Computed values

| crystal | case | functional | summed spin population Σρ(S) [electrons] | summed spin population Σρ(Si) [electrons] |
|---|---|---|---|---|
| Si-I | substitutional S dopant, spin-1/2 center with charge +1 and near-T_d symmetry | PBEsol on HSE06 geometries | 0.05 | 0.95 |